clean hexagonal 4H-SiC(11-20), C atom (bonded to 2 H, C and S) of intact adsorbed EtSH, coverage 0.93 × 10¹⁴ cm⁻² by PBEsol ΔSCF on r²SCAN+rVV10 geometries (remark: not checked against measurements; at best metastable, as a reacted form is lower; less sure, as electrons probably drifted into a level that the hole pulls down) -> CLS of C 1s relative to C bonded to 2 H, C and S in ethanethiol vapour -0.43 eV
antipolar orthorhombic (Pbca) ZrO2 with Ba on 3.12% of the cation sites and Mo on 3.12% of the cation sites, stress-free, one quasi-random Zr30BaMoO64 cell by PBEsol (remark: not checked against measurements) -> minimum pseudocubic lattice parameter 5.041 angstrom, intermediate axis length of the pseudocubic unit cell 5.092 angstrom, long-axis lattice parameter of the pseudocubic cell 5.261 angstrom